DFT results

Task: estimate the GGA-PBEsol result for Cu on W's site at the 1/2⟨111⟩ edge dislocation in W in Im-3m (Burgers vector 1/2⟨111⟩, line along ⟨112⟩, glide plane (110), one defect per 7.7 Å of line).
Answer: distance of its best site from the core's centre 0.7 Å

Task: estimate the GGA-PBEsol result for tungsten replacing gold at the 60-degree (1/2)⟨110⟩ dislocation in Au in Fm-3m (1/2⟨110⟩(111) slip system, dislocation line along ⟨110⟩, one defect every 8.7 Å along the dislocation).
Answer: distance of its best site from the core's centre 5.8 Å